Calculated properties

Al₂In₂N₃As [Pm], biaxially strained by -3% in the (001) plane, cell otherwise fixed / HSE06 / DOS near E_F (about ±0.2 eV) 0.082 states/eV per atom / strain-induced change in total energy 27.18 meV atom⁻¹ / half-trace of the in-plane stress tensor (compression negative) -10.15 GPa
rock-salt lanthanum monoxide, biaxial ε_∥ = -3%, (001) plane / TM / DOS near E_F (about ±0.2 eV) 0.468 states/eV per atom / average electron speed at the Fermi level 7.454 10⁵ m/s / strain-induced change in total energy 33.21 meV atom⁻¹ / half-trace of the in-plane stress tensor (compression negative) -11.12 GPa
anti-CdI2-type tantalum hemicarbide, [112̄0], [11̄00] shear strain component = +2.4% / LDA (VWN) / DOS near E_F (about ±0.2 eV) 0.250 states/eV per atom
IrRuNb [P6₃/mmc] / MS-PBEl / DOS near E_F (about ±0.2 eV) 0.539 states/eV per atom
B2 GaCo [Pm3̄m] / MS-PBEl / DOS near E_F (about ±0.2 eV) 0.623 states/eV per atom / average electron speed at the Fermi level 2.419 10⁵ m/s
RuNbGe [P6̄m2] / SG4 / DOS near E_F (about ±0.2 eV) 0.496 states/eV per atom / average electron speed at the Fermi level 5.699 10⁵ m/s / ħω_p (directional average) 5.540 eV / Drude ħω_p (ab-plane component) 4.825 eV / ω_p ∥ c 6.745 eV / (ρλ)_avg over directions 10.08 10⁻¹⁶ Ω m²
Nb₂ZrSi₂C₅ [P3m1] / PBEsol / DOS near E_F (about ±0.2 eV) 0.341 states/eV per atom
RhIrRuW [Pmmm] / r2SCAN+rVV10 / DOS near E_F (about ±0.2 eV) 0.429 states/eV per atom / average electron speed at the Fermi level 5.969 10⁵ m/s / ħω_p (directional average) 5.790 eV / (ρλ)_avg over directions 10.76 10⁻¹⁶ Ω m²
W [Pm-3n], +2.4% biaxial strain in the (110) plane / MS2 / DOS near E_F (about ±0.2 eV) 0.326 states/eV per atom
ZrMoRu [I4mm], on the lattice of ZrTaRu / r2SCAN+SOC / DOS near E_F (about ±0.2 eV) 1.249 states/eV per atom / average electron speed at the Fermi level 2.621 10⁵ m/s
RhKF₆ [R3̄] / GAM / DOS near E_F (about ±0.2 eV) 0.849 states/eV per atom / spin polarization P close to the Fermi level -100 % / maximum atom-resolved spin moment 1.188 μB
AlGa₂InN₂As₂ [Pm], at a pressure of 4 GPa / r2SCAN+SOC / DOS near E_F (about ±0.2 eV) 0.116 states/eV per atom
PtHf [Cmcm], using the TiPt cell parameters / PBEsol / DOS near E_F (about ±0.2 eV) 0.595 states/eV per atom / average electron speed at the Fermi level 3.922 10⁵ m/s / ħω_p (directional average) 4.484 eV / (ρλ)_avg over directions 12.16 10⁻¹⁶ Ω m²
WHf₂B₂ [P4/mbm], using the Ta₂WB₂ cell parameters / PBEsol+SOC / DOS near E_F (about ±0.2 eV) 0.444 states/eV per atom
PtAg3 [Pm-3m], +2% biaxial strain in the (111) plane, other dimensions held / mBEEF / DOS near E_F (about ±0.2 eV) 0.294 states/eV per atom / average electron speed at the Fermi level 9.506 10⁵ m/s / strain-induced change in total energy 11.05 meV atom⁻¹ / half-trace of the in-plane stress tensor (compression negative) 5.038 GPa
C54 titanium disilicide [Fddd], biaxially strained by -3.6% in the (001) plane, cell otherwise fixed / LDA / DOS near E_F (about ±0.2 eV) 0.363 states/eV per atom
CuCoSr₂ [R3m] / PBEsol+SOC / DOS near E_F (about ±0.2 eV) 0.807 states/eV per atom / maximum atom-resolved spin moment 0.337 μB / maximum magnitude of the site-projected orbital moment 0.052 μB
Pt₃Co [R3̄m] / HSE06 / DOS near E_F (about ±0.2 eV) 0.449 states/eV per atom / spin polarization P close to the Fermi level -9.06 % / maximum atom-resolved spin moment 2.357 μB; vs expt.: Pt3Co (Cu3Au type, Pm-3m): ordered moment 1.64 μB (for Co, atomically ordered)
Rh2Ga2Sn [P-3m1] / optB86b-vdW / DOS near E_F (about ±0.2 eV) 0.564 states/eV per atom
Al₂Ru₄NbTi [P4/mmm] / WC / DOS near E_F (about ±0.2 eV) 0.631 states/eV per atom
NiAuSn [I4/mmm] / r2SCAN / DOS near E_F (about ±0.2 eV) 0.641 states/eV per atom
TaTiW3 [I4mm] / r2SCAN / DOS near E_F (about ±0.2 eV) 0.881 states/eV per atom / ħω_p (directional average) 6.421 eV / Drude ħω_p (ab-plane component) 6.944 eV / (ρλ)_avg over directions 6.981 10⁻¹⁶ Ω m² / basal-plane resistivity scaling figure of merit (ρ_0λ) 5.962 10⁻¹⁶ Ω m² / (ρλ)_c 10.61 10⁻¹⁶ Ω m²
InTaS₂ [P6̄m2], uniaxial strain ∥ [0001]: +2.4% / TM / DOS near E_F (about ±0.2 eV) 0.359 states/eV per atom / average electron speed at the Fermi level 5.251 10⁵ m/s / uniaxial stress (tension positive) 3.066 GPa
Sn₂Ge₄SiC [Fmm2], uniaxial strain ∥ [001]: +2.4% / AM05 / DOS near E_F (about ±0.2 eV) 0.061 states/eV per atom / strain-induced change in total energy 3.510 meV atom⁻¹ / uniaxial stress (tension positive) 2.161 GPa